Calculations on cesium hafnium oxide (Cs₄HfO₄) (C2/m) with N12 yield a computed direct band gap of 0.590 eV. With PBEsol+SOC, we obtain for neptunium manganese germanide (NpMn₂Ge₂) (I4/mmm) (remark: not the ground state) a N(E) within ~0.2 eV of E_F of 1.657 states/eV per atom, a highest spin moment of any atom of 2.937 μB and a largest absolute orbital contribution to an atom's magnetic moment of 3.179 μB. Calculations on CBrN (Pmmn) (at 1.5 GPa) with rVV10 (remark: without LO-TO splitting) yield a highest Γ-point phonon frequency of 2159 cm^-1. Calculations on Al₃GaNPAs₂ (Cm) with hybrid DFT (HSE06) (remark: doubtful) yield a hole effective mass m_h* harmonically averaged over directions of 0.317 m_0. Calculations on intermetallic Ag₃Co₃Al (R3m) (FM state) with DFT (PBEsol) yield a unit-cell parameter a of 2.699 Å, a length of lattice vector c of 45.18 Å, a crystallographic density D_x of 9.220 g cm⁻³ and an average nearest-neighbor distance of 2.591 Å. Calculations on intermetallic CoRuNi₁₆ (C2/m) (lattice fixed to that of CoRuCu₁₆) with DFT (PBEsol) yield a N(E) within ~0.4 eV of E_F of 1.487 states/eV per atom, a spin polarisation of the electronic states near the Fermi level of -55.23 % and a highest spin moment of any atom of 1.971 μB. With DFT (PBEsol), we obtain for tetragonal zinc phosphide (uniaxial [001] strain of +2.4%) (remark: doubtful: the gap is so narrow that the bands may be inverted) a hole effective mass m_h* harmonically averaged over directions of 0.194 m_0. With DFT (r2SCAN), we obtain for platinum copper silicide (Pt₅CuSi) (P4/mmm) a cell volume per atom of 15.0 Å^3/atom. With MACE-MPA-0 (machine-learned potential), we obtain for intermetallic Pd₈Cd (I4/mmm) a Hill shear modulus of 45.25 GPa, a VRH-averaged elastic modulus E of 122.2 GPa, an elastic stiffness constant C11 of 217.0 GPa, an elastic stiffness constant C12 of 71.65 GPa, an elastic stiffness constant C13 of 120.3 GPa and an elastic stiffness constant C33 of 167.1 GPa. With DFT (PBEsol), we obtain for intermetallic IrNi₆AgAl₈ (Cmmm) a N(E) within ~0.4 eV of E_F of 0.395 states/eV per atom. Calculations on intermetallic Fe₈Rh₃Mn₂Ni₃ (Amm2) with DFT (PBEsol) (remark: doubtful) yield a magnetic moment of 0.94 μB per atom. Calculations on Au5Al (Pmmn) with DFT (r2SCAN) yield a cell volume per atom of 17.0 Å^3/atom. With DFT (LDA), we obtain for GaSiSbN₄ (R3) a cell volume per atom of 17.0 Å^3/atom. With DFT (r2SCAN), we obtain for lithium strontium chromium oxide (Li₂SrCrO₄) (I-42m) a Hill shear modulus of 43.19 GPa, a VRH-averaged elastic modulus E of 111.8 GPa, an elastic stiffness constant C11 of 182.5 GPa, an elastic stiffness constant C12 of 59.40 GPa, an elastic stiffness constant C13 of 57.16 GPa and an elastic stiffness constant C33 of 118.9 GPa. With DFT (r2SCAN), we obtain for intermetallic TiMo₄Co (C2/m) a mean bond length between the Co site and its 14 nearest neighbours of 2.860 Å. Calculations on intermetallic Ta₂Co₃Cu (R-3m) with DFT (PBEsol) yield a cell volume per atom of 12.4 Å^3/atom. With DFT (r2SCAN), we obtain for TlLi2BiCl6 (R-3) an enthalpy of formation of -1.53 eV atom⁻¹. With DFT (PBEsol), we obtain for PdS5 (C2/m) (remark: doubtful: the gap is so narrow that the bands may be inverted) an electron band mass of 0.29 m_0. With TM, we obtain for Mg4Mo2N (I4/mmm) an enthalpy of formation of 0.43 eV atom⁻¹. Calculations on intermetallic CoNi₃Cu₂ (P3m1) with mBEEF yield a magnetic moment of 0.62 μB per atom. Calculations on CaMnPH (P6₃mc) (lattice fixed to that of CaCdPH) with DFT (PBEsol) yield an average nearest-neighbor distance of 2.141 Å and a mean first-shell distance ⟨R⟩ for the Mn site of 1.784 Å. With MACE-MPA-0 (machine-learned potential), we obtain for PbCd2SeTe2 (I4/mmm) a cell volume per atom of 29.3 Å^3/atom. With HSE06+D3, we obtain for carbon dioxide (CO₂) (R-3m) (external pressure of 0.5 GPa) a computed band-gap energy of 8.41 eV. With optPBE-vdW, we obtain for La₄PSe₃ (I4/mmm) a N(E) within ~0.2 eV of E_F of 0.546 states/eV per atom.